Computed values

HSE06 predicts that a Mg–vacancy defect pair (Mg_Al–Va_Al) in wurtzite aluminum nitride (charge -1, spin 3/2, about Cs symmetry, nucleus: Al with 4 N at 1.83 to 1.90 Å, 1.83 Å from the atom with the most spin, mean of 2 alike) (remark: the isotropic part lacks core polarization) has a smallest-magnitude principal value of the ²⁷Al hyperfine tensor of -8.23 MHz, a ²⁷Al principal hyperfine constant Aii (middle in magnitude) of -9.66 MHz and a largest-magnitude principal component of A(²⁷Al) of -9.93 MHz.